Computed values

With DFT (PBEsol), we obtain for AgZn5 [P-62m] a total magnetic moment per atom of 0.00 Bohr magnetons per atom.
Calculations on Al3 Nb1 [Pm$\bar{3}$m] with DFT (r2SCAN) yield a total magnetic moment per atom of 0.00 Bohr magnetons per atom.